rev-vdW-DF2 predicts that RuO* dissociation to Ru* + O* at the Al/Ru-terminated RuAl(110) surface has a Ru-O bond length in the transition state (breaking bond) of 2.17 Å, an abs(ν_imag) at the TS, rigid slab of 98 cm^-1, a total net Bader charge of the adsorbed species in the TS geometry of -1.54 e and a zero-point vibrational energy correction to the forward reaction barrier of -0.02 eV.
rev-vdW-DF2 gives the reaction Ru(tmm)(CO)3* → Ru(tmm)(CO)2* + CO* on Ru(10-15) precovered with 2.4 tmm per nm² (1.69 nm² cell, tmm: trimethylenemethane) a Ru-O bond length in the transition state (breaking bond) of 2.46 Å, an abs(ν_imag) at the TS, rigid slab of 101 cm^-1, a total net Bader charge of the adsorbed species in the TS geometry of -1.59 e and a zero-point vibrational energy correction to the forward reaction barrier of -0.01 eV.